First-principles data

crystal  space group  method  remark  ΔE<sub>f</sub> [eV/atom]
ordered In<sub>0.75</sub>Ga<sub>0.25</sub>P  I422  PBE  doubtful: it includes the strain energy of another functional's geometry  0.28
CuAu<sub>2</sub>AgSn<sub>4</sub>  P2/m  r2SCAN  doubtful: it includes the strain energy of another functional's geometry  -0.06
Li3V3S5Se  Cm  PET-OMAD-S (machine-learned potential)  -  -1.15
Co<sub>3</sub>Ni<sub>3</sub>Cd<sub>2</sub>N<sub>2</sub>  Pmmm  LDA  doubtful: it includes the strain energy of another functional's geometry  -0.21